Computed values

When a Ti atom occupying a Hf lattice site in ZrHfC (Pmn2_1) (1 in 8) is calculated with r²SCAN, the energy of substitution is 0.2 eV. When a La atom occupying an Y lattice site in FeB-type NiY (1 in 16) is calculated with LDA (remark: doubtful: it includes the strain energy of another functional's geometry), the energy of substitution is 0.5 eV. When a Si atom occupying a N lattice site in Ca2NH (P-3m1) (1 in 9) is calculated with RPBE+D3 (remark: doubtful: it includes the strain energy of another functional's geometry), the energy of substitution is 4.3 eV. We ran r²SCAN on Cl substituting for O (site 2 of 2) in In3GaO6 (R3) (1 in 24) (remark: doubtful: it includes the strain energy of another functional's geometry) and found that its energy of substitution is 3.9 eV. We ran GGA-PBEsol on a Zn atom occupying an Al lattice site in chalcopyrite Ga0.5Al0.5P (1 in 8) and found that its energy of substitution is 1.4 eV. When As substituting for Se in Sn3SeTe2 (P-3m1) (under -0.75% of biaxial strain in the (0001) plane ({111} on the underlying cubic axes), 1 in 4) is calculated with GGA-PBE, the energy of substitution is 0.8 eV. We ran PET-OMat-S (machine-learned potential) on an Al atom occupying a Si lattice site (site 1 of 2) in α-Si3N4 (P31c) (1 in 12) and found that its energy of substitution is 0.9 eV. We ran LDA on a Nb atom occupying a Mo lattice site in MoWSTe3 (P3m1) (1 in 4) (remark: doubtful: it includes the strain energy of another functional's geometry) and found that its energy of substitution is -0.9 eV. We ran r2SCAN+D3(BJ) on a Sb atom occupying a Te lattice site (next to 2 Cd, 1 Mg and 1 Zn) in ZnCd2MgTe4 (Amm2) (1 in 16) (remark: doubtful: it includes the strain energy of another functional's geometry) and found that its energy of substitution is 2.0 eV. When a Sn atom occupying a Sb lattice site in CuPt-ordered InAs0.5Sb0.5 (R3m) (1 in 7) is calculated with MACE-MPA-0 (machine-learned potential), the energy of substitution is 0.4 eV. When an I atom occupying a S lattice site in ordered CdS0.5Se0.5 (P-4m2) (under +3% of biaxial strain in the (001) plane, 1 in 8) is calculated with GGA-PBE (remark: doubtful: it includes the strain energy of another functional's geometry), the energy of substitution is 0.7 eV. We ran PW91 on an I atom occupying a Se lattice site in antifluorite Li2Se (1 in 16) (remark: doubtful: it includes the strain energy of another functional's geometry) and found that its energy of substitution is 2.3 eV. When a Ge atom occupying an Al lattice site (next to 9 Al and 3 Cu) in Al3Cu (C2/m) (1 in 27) is calculated with SCAN (remark: doubtful: it includes the strain energy of another functional's geometry), the energy of substitution is 0.5 eV. When an As atom occupying a Si lattice site in AlY2Si2 (C2/m) (1 in 14) is calculated with GGA-PBE, the energy of substitution is -0.7 eV. We ran SevenNet-0 (machine-learned potential) on an In atom occupying a Ga lattice site (site 2 of 5) in AlGa5N6 (Cm) (1 in 20) and found that its energy of substitution is 1.7 eV. We ran r2SCAN+SOC on a Ge atom occupying a P lattice site in Al4N3P (P3m1) (1 in 4) and found that its energy of substitution is 1.8 eV. When a Ge atom occupying a B lattice site (site 3 of 5) in GaB5P3As3 (P3m1) (1 in 15) is calculated with MACE-MPA-0 (machine-learned potential), the energy of substitution is 1.6 eV. When Zr substituting for Ti (site 2 of 3) in Ti4Pt4Ge3Si (Amm2) (1 in 8) is calculated with PW91 (remark: doubtful: it includes the strain energy of another functional's geometry), the energy of substitution is -0.2 eV. We ran r²SCAN on a Sn atom occupying a P lattice site in cristobalite-type BPO4 (1 in 5) (remark: doubtful: it includes the strain energy of another functional's geometry) and found that its energy of substitution is 6.5 eV. When a Se atom occupying an As lattice site in InAlAsBi (R3m) (1 in 7) is calculated with PBE+D3(BJ) (remark: doubtful: it includes the strain energy of another functional's geometry), the energy of substitution is -0.1 eV. When a Bi atom occupying a Si lattice site in hexagonal MoSi2 (1 in 18) is calculated with r²SCAN, the energy of substitution is 4.7 eV. We ran LDA on an Al atom occupying a Si lattice site in MnP-type NiSi (Pnma) (1 in 16) (remark: doubtful: it includes the strain energy of another functional's geometry) and found that its energy of substitution is 0.0 eV. We ran SevenNet-l3i5 (machine-learned potential) on a F atom occupying an O lattice site (site 1 of 3) in ordered Sn0.75Ge0.25O2 (Immm) (1 in 16) and found that its energy of substitution is -0.4 eV. We ran LDA on a Te atom occupying an I lattice site in γ-CuI (F-43m) (1 in 16) (remark: doubtful: it includes the strain energy of another functional's geometry) and found that its energy of substitution is 0.9 eV.